DFT results

Calculations on Ba6As3P (Cm) with PBEsol yield a calculated density of 4.948 g/cm^3, an average distance from each atom to its closest neighbor of 3.282 Å, an a of 16.74 Å, a cell parameter along the b axis of 5.517 Å, a unit-cell parameter c of 9.553 Å and a β (conventional cell) of 124.8 degrees. With r2SCAN, we obtain for GeAs2 (Pa-3) a calculated density of 5.934 g/cm^3, an average distance from each atom to its closest neighbor of 2.469 Å, an a of 6.291 Å and a mean first-shell distance at the As site of 2.382 Å. With r2SCAN, we obtain for Si (Pm-3n) a calculated density of 3.271 g/cm^3, an average distance from each atom to its closest neighbor of 2.497 Å, an a of 4.850 Å and a mean first-shell distance at the Si site of 2.794 Å. In the lab, Si (Fd-3m) shows a density of 2.3 g/cm³ (298 K, rounded value). Calculations on ScHfCoZn (P4mm) (spins alternating (110) planes) with PBEsol yield a calculated density of 8.842 g/cm^3 and an average distance from each atom to its closest neighbor of 2.716 Å. With r2SCAN, we obtain for intermetallic Mn3Pb (Pm-3m) (remark: not the ground state) a calculated density of 8.471 g/cm^3, an average distance from each atom to its closest neighbor of 2.954 Å, an a of 4.178 Å and an average of the 12 shortest interatomic distances from the Pb site of 2.954 Å. With HSE06, we obtain for Pb3S2Te (P-3m1) (P3m1 order with 17% unlike pairs) a calculated density of 7.758 g/cm^3, an average distance from each atom to its closest neighbor of 3.055 Å, an a of 4.344 Å and a unit-cell parameter c of 21.30 Å. Calculations on the strontium magnesium aluminum germanide SrMg2AlGe (I4mm) with r2SCAN yield a calculated density of 3.224 g/cm^3, an average distance from each atom to its closest neighbor of 2.834 Å, an a of 4.539 Å, a unit-cell parameter c of 35.37 Å and an average of the 5 shortest interatomic distances from the Al site of 2.808 Å. With r2SCAN, we obtain for half-Heusler YNiBi (+2% biaxial strain in the (001) plane) a calculated density of 8.556 g/cm^3, an average distance from each atom to its closest neighbor of 2.823 Å, a min. Bi–1NN distance of 2.823 Å, a largest Bi–ligand distance in the first coordination shell of 2.823 Å and a lattice strain Δd/d0 of the (001) planes of -0.864 %. Calculations on InGa6Sb4As3 (R3m) with r2SCAN yield a calculated density of 5.449 g/cm^3, an average distance from each atom to its closest neighbor of 2.558 Å, an a of 4.242 Å, a unit-cell parameter c of 73.03 Å and an average of the 4 shortest interatomic distances from the Sb site of 2.649 Å. With PBEsol, we obtain for the silver lithium rhodium oxide Ag2Li2RhO4 (C2/m) a calculated density of 6.488 g/cm^3, an average distance from each atom to its closest neighbor of 2.001 Å, an a of 11.55 Å, a cell parameter along the b axis of 3.070 Å, a unit-cell parameter c of 6.926 Å and a β (conventional cell) of 124.3 degrees. With r2SCAN, we obtain for the titanium tungsten silicide TiWSi4 (P4/nmm) a calculated density of 6.938 g/cm^3, an average distance from each atom to its closest neighbor of 2.607 Å, an a of 3.197 Å, a unit-cell parameter c of 16.11 Å and an average of the 10 shortest interatomic distances from the Ti site of 2.673 Å. Calculations on intermetallic Ti2Nb2RuAl7 (Imm2) with r2SCAN yield a calculated density of 5.080 g/cm^3, an average distance from each atom to its closest neighbor of 2.720 Å, an a of 3.918 Å, a cell parameter along the b axis of 3.975 Å, a unit-cell parameter c of 23.99 Å and an average of the 12 shortest interatomic distances from the Ru site of 2.740 Å.